N₂S₆V (R3) / HISS / near-Fermi-level density of states (DOS, window half-width ≈ 0.2 eV): 0.329 states/eV per atom
MoTa₄Ti (C2/m), +1.5% uniaxial strain along [100] / AM05 / near-Fermi-level density of states (DOS, window half-width ≈ 0.2 eV): 1.341 states/eV per atom
CaInSSe (R3m) / r²SCAN / near-Fermi-level density of states (DOS, window half-width ≈ 0.2 eV): 0.719 states/eV per atom / Fermi velocity averaged over the Fermi surface: 2.282 10⁵ m/s
AlNbPt₂ (P4/mmm) / AM05 / near-Fermi-level density of states (DOS, window half-width ≈ 0.2 eV): 0.652 states/eV per atom / Fermi velocity averaged over the Fermi surface: 4.163 10⁵ m/s